{"compound": "Cu₂NiO₂", "space_group": "C2/c", "system": "+−+− spin arrangement", "method": "LDA+U", "largest on-site spin moment [μB]": 1.520, "relative energy E_rel (ferromagnetic start = 0) [meV per Ni atom]": 10.94}
{"compound": "CuAs2O6", "space_group": "P-1", "method": "DFT-HSE06", "largest on-site spin moment [μB]": 0.717}
{"compound": "CoRhCl₆", "space_group": "R3̄", "system": "external pressure of 12 GPa", "method": "DFT (LDA)", "largest on-site spin moment [μB]": 0.000}
{"compound": "Tl₂FeSe₂", "space_group": "Ibam", "method": "HLE16", "remark": "not the ground state", "largest on-site spin moment [μB]": 3.330}
{"compound": "MnSe", "space_group": "P-3m1", "system": "-2% biaxial strain in the (0001) plane", "method": "DFT-r2SCAN", "largest on-site spin moment [μB]": 4.139}
{"compound": "CoGa₂O₆", "space_group": "Pnnm", "system": "AFM stacking of FM (001) layers", "method": "DFT-r2SCAN", "largest on-site spin moment [μB]": 0.980, "ΔE vs. the FM-initialized calculation [meV per Co atom]": 61.89}
{"compound": "PrNi5", "space_group": "P6/mmm", "method": "PBEsol+SOC", "remark": "doubtful", "largest on-site spin moment [μB]": 0.013}
{"compound": "CuTaVO6", "space_group": "P-1", "system": "P-1 order with 33% unlike pairs", "method": "DFT-HSE06", "remark": "not the ground state", "largest on-site spin moment [μB]": 0.755}